Calculated properties

r2SCAN+rVV10 gives a free-standing (1̄01) slab of monoclinic (P21/c) Hf₀.₅Zr₀.₅O₂ with 8 cation layers (layered Hf/Zr ordering, 1 adsorbed HF per face, 35 Å² surface cell) (remark: not checked against measurements; sensitive to the arrangement of H; the k-mesh can miss a band edge) an electron affinity (from the bulk band edge, mean of both faces) of 3.35 eV. HSE06 on r2SCAN+rVV10 geometries predicts that an isolated slab with 8 metal-atom layers built from bulk ferroelectric Pca21 HfO₂ in the (001) orientation (polar axis ∥ c, H₂O coverage of 2 per 26 Å² cell on each face, face signs from as-cut P) (remark: not checked against measurements; the lowest empty level may be a vacuum state; the film left that phase as it relaxed, and what it became depends on the search; sensitive to the arrangement of H; the k-mesh can miss a band edge) has an electron affinity (polarization's positive face) of 0.64 eV, an electron affinity (polarization's negative face) of 1.10 eV and a calculated band gap (counting any surface states) of 4.94 eV. HSE06 on r2SCAN+rVV10 geometries gives a free-standing (1̄11) slab of monoclinic (P21/c) ZrO₂ with 2 cation layers (pristine surfaces, 2D lattice optimized, areas of the initial as-cut cell) (remark: not checked against measurements; the k-mesh can miss a band edge) an electron affinity (from the bulk band edge, mean of both faces) of 2.61 eV.